First-principles data

r²SCAN molecular dynamics run on α-cristobalite SiO₂(101) bearing 4.9 F per nm², subsequently dosed with 3.7 HF per nm², recoil ejection of OSiF2(OH) from the surface, OSiF₂(OH) recoiling as a unit along the outward normal, bound to the surface by 1 O–Si bond, its O initially 2.60 Å below the uppermost atom, 1.63 nm² supercell at 0 K (remark: not checked against measurements; may be off, as the trajectory didn't conserve energy well; the threshold for a recoil of one of its atoms alone could be quite different) finished: recoil ejection threshold = 12.2 eV, recoil threshold energy normalised by the frozen-atom removal energy = 1.76
r²SCAN molecular dynamics run on (110)-oriented copper with 2.8 × 10¹⁴ nitrogen atoms/cm² added to its bare surface, recoil ejection of N from the surface, N atom 0.02 Å below the topmost atom, with 4 N-Cu bonds to the surface, recoil along the outward surface normal, 0.72 nm² cell, 0 K (remark: this method missed its lab check on differences between elements' cohesive energies) finished: recoil ejection threshold = 5.11 eV, recoil threshold energy normalised by the frozen-atom removal energy = 1.09
r²SCAN molecular dynamics run on fluorinated (1̄11)-oriented surface of monoclinic-phase HfO₂ with fluorine at 18.3 atoms per square nanometre, recoil ejection of HfF from the surface, kick 25° from the outward normal at a random open azimuth to the group HfF as a whole, which has 3 Hf-O and 4 Hf-F bonds to the surface and whose Hf lies 1.78 Å below the highest atom, 1.31 nm² cell at 0 K (remark: not checked against measurements; may be off, as the trajectory didn't conserve energy well; it passes close to another atom; a weaker kick sends it skimming sideways, and might free it in the end; the threshold for a recoil of one of its atoms alone could be quite different) finished: recoil ejection threshold for Hf leaving as HfF₄ = 12.8 eV
r²SCAN molecular dynamics run on H-terminated Si₀.₅Ge₀.₅(100)-(2×1), one H per dimer atom, with Cl replacing H at 3.3 nm⁻², recoil ejection of SiCl from the surface, entire SiCl fragment knocked perpendicularly away from the surface, initially held by 3 Si–Ge bonds with its Si atom 1.93 Å lower than the highest atom, lateral cell area 1.22 nm², 0 K (remark: not checked against measurements; the threshold for a recoil of one of its atoms alone could be quite different) finished: recoil ejection threshold = 7.84 eV, recoil threshold energy normalised by the frozen-atom removal energy = 1.34